According to PBEsol+D3(BJ), bcc SF₆ (8 GPa) (remark: without LO-TO splitting) has a highest zone-center phonon of 898 cm⁻¹.